DFT results

## W2C [P-31m], Na migration by the vacancy mechanism, on W's site, paired with a vacancy of W, rich limits set by the pure elements or spontaneous vacancies, ignoring other compounds
optB86b-vdW on r²SCAN geometries results
remark: the same calculation in r2SCAN missed its lab check; diffusion in real samples may be far faster
Q with thermal equilibrium vacancies (W-rich limit): 4.81 eV
Q with thermal equilibrium vacancies (C-rich limit): 4.73 eV

## NbSi2 [P6222], Ga migration by the vacancy mechanism, on Si's site, paired with a vacancy of Si, rich limits set by the pure elements or spontaneous vacancies, ignoring other compounds
PBEsol on r²SCAN geometries results
remark: the same calculation in r2SCAN missed its lab check; diffusion in real samples may be far faster
Q with thermal equilibrium vacancies (Nb-rich limit): 2.51 eV
Q with thermal equilibrium vacancies (Si-rich limit): 3.49 eV

## MoP [No. 187], Ag diffusing by the vacancy mechanism, at a Mo lattice site with a paired Mo vacancy, rich limits bounded by the pure elements or by spontaneously forming vacancies, no competing compounds included
r2SCAN results
remark: this method missed its lab check; a structure wasn't relaxed in its final electronic state; diffusion in real samples may be far faster
Q with thermal equilibrium vacancies (Mo-rich limit): 5.93 eV
Q with thermal equilibrium vacancies (P-rich limit): 4.51 eV

## RuTi [No. 221], In diffusing by the vacancy mechanism, at a Ti lattice site with a paired Ti vacancy, rich limits bounded by the pure elements or by spontaneously forming vacancies, no competing compounds included
r2SCAN results
remark: this method missed its lab check; an upper bound; diffusion in real samples may be far faster
Q with thermal equilibrium vacancies (Ru-rich limit): 4.83 eV
Q with thermal equilibrium vacancies (Ti-rich limit): 6.53 eV

## ScAl [No. 221], Al vacancy diffusion, self-diffusion, μ limits set by elemental reference phases or by vacancy formation energy reaching zero, no competing compounds included
RPBE on r²SCAN geometries results
remark: the same calculation in r2SCAN missed its lab check; the whole cell distorts, so it may depend on the cell's size; an upper bound; diffusion in real samples may be far faster
Q with thermal equilibrium vacancies (Sc-rich limit): 2.76 eV
Q with thermal equilibrium vacancies (Al-rich limit): 3.63 eV

## Ni2Si [No. 62], Mg diffusing by the vacancy mechanism, substitutional on the Ni site, paired with a Ni vacancy, b < a < c setting, chemical potentials limited by the elemental phases or spontaneous vacancy formation, competing compounds neglected
PBEsol on r²SCAN geometries results
remark: the same calculation in r2SCAN missed its lab check; diffusion in real samples may be far faster
Q with thermal equilibrium vacancies (Ni-rich limit): 2.52 eV
Q with thermal equilibrium vacancies (Si-rich limit): 1.59 eV

## MoN [Pnma], Zn migration by the vacancy mechanism, on Mo's site, paired with a vacancy of Mo, axes b < c < a, rich limits set by the pure elements or spontaneous vacancies, ignoring other compounds
optB86b-vdW on r²SCAN geometries results
remark: the same calculation in r2SCAN missed its lab check; the perfect host can distort, which makes this less sure; a structure wasn't relaxed in its final electronic state; diffusion in real samples may be far faster
Q with thermal equilibrium vacancies (Mo-rich limit): 3.98 eV
Q with thermal equilibrium vacancies (N-rich limit): 2.91 eV

## NbN [P-6m2], Pd migration by the vacancy mechanism, on Nb's site, paired with a vacancy of Nb, rich limits set by the pure elements or spontaneous vacancies, ignoring other compounds
PBEsol on r²SCAN geometries results
remark: the same calculation in r2SCAN missed its lab check; diffusion in real samples may be far faster
Q with thermal equilibrium vacancies (Nb-rich limit): 5.85 eV
Q with thermal equilibrium vacancies (N-rich limit): 3.19 eV